| compound | case | functional | remark | result |
|---|---|---|---|---|
| otherwise H-covered Si(110) | reaction Si3H8(g) → Si2H5* + SiH3* (dissociative adsorption) at two bonded surface atoms (bare Si and bare Si), 1.25 nm² cell | transition-state theory on rev-vdW-DF2//r²SCAN+rVV10 | r2SCAN+rVV10 missed its lab check on barriers; a lower path may exist | log10 of the rate of crossing the barrier in s⁻¹ (from the gas at 1 Torr, per free site, 400 °C) 1.1; log10 of the rate of crossing the barrier in s⁻¹ (from the gas at 1 Torr, per free site, 600 °C) 1.0; log10 of the rate of crossing the barrier in s⁻¹ (from the gas at 1 Torr, per free site, 800 °C) 0.9; log10 of the rate of crossing the barrier in s⁻¹ (from the gas at 1 Torr, per free site, 1000 °C) 0.9; log10 of the rate constant of crossing the barrier in s⁻¹ (from the adsorbed state, 400 °C) 9.3; log10 of the rate constant of crossing the barrier in s⁻¹ (from the adsorbed state, 600 °C) 10.0 |
| H-terminated Si(001)-(2×1) apart from the reaction site, with one C atom in the nearest equivalent top-layer site not bonded to the reaction site | reaction SiH2Cl2(g) → SiH2Cl* + Cl* (dissociative adsorption) at the two atoms of one dimer (bare Si and bare Si), lateral cell area of 2.36 nm² | transition-state theory on rev-vdW-DF2//r²SCAN+rVV10 | r2SCAN+rVV10 missed its lab check on barriers | log10 of the rate of crossing the barrier in s⁻¹ (from the gas at 1 Torr, per free site, 400 °C) 2.8; log10 of the rate of crossing the barrier in s⁻¹ (from the gas at 1 Torr, per free site, 600 °C) 2.5; log10 of the rate of crossing the barrier in s⁻¹ (from the gas at 1 Torr, per free site, 800 °C) 2.4; log10 of the rate of crossing the barrier in s⁻¹ (from the gas at 1 Torr, per free site, 1000 °C) 2.3; log10 of the rate constant of crossing the barrier in s⁻¹ (from the adsorbed state, 400 °C) 10.6; log10 of the rate constant of crossing the barrier in s⁻¹ (from the adsorbed state, 600 °C) 10.8 |
| H/Si(001)-(2×1) | reaction GeH4(g) + H* → GeH3* + H2(g) (exchange with a surface group; the molecule's Ge atom gives one of its own H atoms to the leaving group, and takes the surface's) at a surface Ge atom next to Si, lateral cell area of 2.36 nm² | transition-state theory on HSE06-D3(BJ)//r²SCAN+rVV10 | not checked against measurements | log10 of the rate of crossing the barrier in s⁻¹ (from the gas at 1 Torr, per free site, 400 °C) -9.1; log10 of the rate of crossing the barrier in s⁻¹ (from the gas at 1 Torr, per free site, 600 °C) -5.8; log10 of the rate of crossing the barrier in s⁻¹ (from the gas at 1 Torr, per free site, 800 °C) -3.7; log10 of the rate of crossing the barrier in s⁻¹ (from the gas at 1 Torr, per free site, 1000 °C) -2.2; log10 of the rate constant of crossing the barrier in s⁻¹ (from the adsorbed state, 400 °C) -2.0; log10 of the rate constant of crossing the barrier in s⁻¹ (from the adsorbed state, 600 °C) 1.6 |
| hydroxylated MgO(111) at a bridging OH density of 13.1 nm⁻² | reaction O-Mg(C5H5)* + H2O → O-Mg(OH)* + CpH (co-reactant's ligand exchange; following O-H* + MgCp2 → O-Mg(C5H5)* + CpH; the grafted Mg is bonded to one O and two OH of the surface), lateral cell area of 0.91 nm² | transition-state theory on r²SCAN+rVV10 | this method missed its lab check on barriers; a lower path may exist; the products lie above the transition state | log10 of the rate of crossing the barrier in s⁻¹ (from the gas at 1 Torr, per free site, 100 °C) -0.2; log10 of the rate of crossing the barrier in s⁻¹ (from the gas at 1 Torr, per free site, 200 °C) 0.3; log10 of the rate of crossing the barrier in s⁻¹ (from the gas at 1 Torr, per free site, 300 °C) 0.7; log10 of the rate of crossing the barrier in s⁻¹ (from the gas at 1 Torr, per free site, 400 °C) 1.0; log10 of the rate constant of crossing the barrier in s⁻¹ (from the adsorbed state, 100 °C) 0.9; log10 of the rate constant of crossing the barrier in s⁻¹ (from the adsorbed state, 200 °C) 3.6 |
| OH-functionalized amorphous SiO₂ at 4.1 OH/nm² | etch step (*O)2Si(OH)2 + H2O(g) → (*O)Si(OH)3 + *OH (H2O breaking the Si-O back bond; once the site has reacted with 1 H2O), Si site, reactant r(Si-O) = 1.62, 1.63, 1.63, 1.64 Å, rupture of the 1.63 Å bond, A_cell = 1.45 nm² | transition-state theory on HSE06-D3(BJ)//r²SCAN+rVV10 with a ωB97M-V cluster correction | r2SCAN+rVV10 missed its lab check on barriers; a higher saddle may lie on the way; one patch of a glass that a learned potential made; one site of one small amorphous model; the surface is metastable, as it has a lower form | log10 of the rate of crossing the barrier in s⁻¹ (from the gas at 1 Torr, per free site, 250 °C) -9.1; log10 of the rate of crossing the barrier in s⁻¹ (from the gas at 1 Torr, per free site, 600 °C) -4.7; log10 of the rate constant of crossing the barrier in s⁻¹ (from the adsorbed state, 25 °C) -17.4; log10 of the rate constant of crossing the barrier in s⁻¹ (from the adsorbed state, 250 °C) -4.6; log10 of the rate constant of crossing the barrier in s⁻¹ (from the adsorbed state, 600 °C) 2.2 |
| (101̄0) face of AlN with all outermost Al singly NH₂-terminated and all outermost N singly H-terminated | reaction N-AlMe2* + N → N-AlMe(CH2)* + NH (hydrogen abstraction by a radical; following N-H* + AlMe3 → N-AlMe2* + CH4; the grafted Al is bonded to one N and one NH2 of the surface), lateral cell size 0.93 nm² | transition-state theory on HSE06-D3(BJ)//r²SCAN+rVV10 | not checked against measurements | log10 of the rate of crossing the barrier in s⁻¹ (from the gas at 1 Torr, per free site, 100 °C) -2.0; log10 of the rate of crossing the barrier in s⁻¹ (from the gas at 1 Torr, per free site, 200 °C) -0.5; log10 of the rate of crossing the barrier in s⁻¹ (from the gas at 1 Torr, per free site, 300 °C) 0.5; log10 of the rate of crossing the barrier in s⁻¹ (from the gas at 1 Torr, per free site, 400 °C) 1.2 |
| Ge(111) surface with each topmost Ge atom bonded to one Cl atom | etch step (*Ge)3GeCl + NH3(g) → (*Ge)3Ge(NH2) + HCl(g) (NH3 replacing Cl), 1.25 nm² slab model | transition-state theory on RPBE//r²SCAN+rVV10 | r2SCAN+rVV10 missed its lab check on barriers; other bonds change too | log10 of the rate of crossing the barrier in s⁻¹ (from the gas at 1 Torr, per free site, 25 °C) -15.8; log10 of the rate of crossing the barrier in s⁻¹ (from the gas at 1 Torr, per free site, 250 °C) -8.3; log10 of the rate of crossing the barrier in s⁻¹ (from the gas at 1 Torr, per free site, 600 °C) -4.2 |
| β-Si3N4(0001) with 6.0 NH2 and 6.0 NH per nm² | etch step (*N)SiF3 + PF5(g) → *N(PF4) + SiF4(g) (PF5 breaking the last Si-N back bond; once the site has reacted with 2 HF; the site also has a dative bond), 1.50 nm² cell | transition-state theory on RPBE//r²SCAN+rVV10 | r2SCAN+rVV10 missed its lab check on barriers; a higher saddle may lie on the way; other bonds change too; the reference surface relaxed to a lower form | log10 of the rate of crossing the barrier in s⁻¹ (from the gas at 1 Torr, per free site, 25 °C) -46.0; log10 of the rate of crossing the barrier in s⁻¹ (from the gas at 1 Torr, per free site, 250 °C) -26.5; log10 of the rate of crossing the barrier in s⁻¹ (from the gas at 1 Torr, per free site, 600 °C) -15.9 |